Formula; Symmetry; Case; Functional; Result
Ag4ZnIn2; C2/m; (100) surface, 5.8 Å film; optB88-vdW; work function φ 4.32 eV
Ga2AgNaTe4; #121; -; PBEsol; "C44 7.52 GPa; maximum phonon frequency at Γ (simulation cell) 227.6 1/cm; Hill-averaged Poisson ratio 0.389; vL (polycrystal) 3.098 km s⁻¹; S-wave velocity of the polycrystalline material 1.323 km s⁻¹; elastic-constant Debye temperature TD 140.9 K"
(001) OsSrO3 surface; #12; 12.3 Å film; PBEsol; IP 4.19 eV
Tl2Cu2ZrS4; C2/m; neutral S vacancy (3-fold site), 27-atom cell; HISS; "calculated widest gap in the density of states around EF 1.012 eV; calculated highest occupied to lowest unoccupied eigenvalue gap 1.012 eV"
Al2Co; #123; -; PBEsol; mean density of states in a window of roughly ±0.4 eV centred on EF 0.450 states/eV per atom
NbTa2VC4; #160; -; r2SCAN; mean density of states in a window of roughly ±0.2 eV centred on EF 0.381 states/eV per atom
CdHg2S3; C2; neutral Hg vacancy, 24-atom cell; HSE06+D3(BJ); "calculated widest gap in the density of states around EF 2.050 eV; calculated highest occupied to lowest unoccupied eigenvalue gap 2.050 eV"
ZnAu2Hf; -; slab cut parallel to the (110) plane, about 9 Å thick, with Mn for the outermost Hf; HSE06; "mean density of states in a window of roughly ±0.2 eV centred on EF 0.269 states/eV per atom; degree of spin polarisation around EF -11.48 %; maximum local spin moment 4.603 μB"
potassium metathioborate; R-3c; rubidium-on-potassium substitution, 1 of 6 replaced; MN15-L; "calculated widest gap in the density of states around EF 3.294 eV; calculated highest occupied to lowest unoccupied eigenvalue gap 3.294 eV"
(100) Mo2V5 surface; #12; 9.0 Å film; r2SCAN; surface formation energy 3.08 J m⁻²
Al6As5N; #157; -; PBEsol; "Hill-averaged Poisson ratio 0.282; Vickers hardness (empirical model) 6.494 GPa; vL (polycrystal) 6.124 km s⁻¹; S-wave velocity of the polycrystalline material 3.372 km s⁻¹; elastic-constant Debye temperature TD 411.2 K"
(010) MoW4Ta surface; #11; 8.9 Å film; r2SCAN; work function φ 4.76 eV